Computed values

According to r2SCAN molecular dynamics, the recoil ejection of SiF3 from the surface of initially clean Si(100)-p(2×2) (asymmetric dimers) with 16.9 F/nm² added (kick along the outward normal to the group SiF3 as a whole, which has 1 Si-Si bond to the surface and whose Si lies 0.67 Å below the highest atom, 1.18 nm² cell at 0 K, one trajectory after a recoil of 4.183 eV) has a gain in potential energy (at 16.99 fs) of 0.69 eV, a gain in potential energy (at 39.57 fs) of 1.78 eV, a gain in potential energy (at 62.45 fs) of 2.68 eV and a gain in potential energy (at 98.41 fs) of 3.41 eV.